Simulation summary

1. tetragonal Ba$_3$Mn$_2$Fe$_2$O$_8$ in P$\bar{4}$: r2SCAN meta-GGA formation energy -2.25 eV per atom
2. monoclinic K$_4$W$_2$O$_6$S$_2$·3H$_2$O in C2/c: r2SCAN+rVV10 formation energy -1.69 eV per atom
3. rhombohedral LiLa$_2$CoO$_6$ in R$\bar{3}$: r2SCAN+U formation energy -2.58 eV per atom
4. monoclinic K$_2$Li$_3$Mn$_3$O$_8$ in C2: r2SCAN+U formation energy -1.82 eV per atom
5. cubic Pt$_2$CuGa in Fm$\bar{3}$m: r2SCAN meta-GGA formation energy -0.46 eV per atom
6. LaCu3Mn4O11 in Cm: r2SCAN meta-GGA formation energy -1.84 eV per atom
7. Li3VS4 in I-42m: r2SCAN meta-GGA formation energy -1.20 eV per atom
8. CsFe2Sb2 in Cmcm: r2SCAN meta-GGA formation energy -0.17 eV per atom
9. Ti2VB2 in P4/mbm: DFT (PBE) formation energy -0.64 eV per atom
10. Fe2P-type HfO$_2$: DFT (PBE) formation energy -3.29 eV per atom; vs observed: HfO2 (phase not stated): formation enthalpy = -271.1 kcal/mol (298 K)
11. anti-K2NiF4-type K$_4$OBr$_2$: r2SCAN meta-GGA formation energy -1.65 eV per atom
12. Li4CoO3(O2) in C2/m: r2SCAN+U formation energy -1.61 eV per atom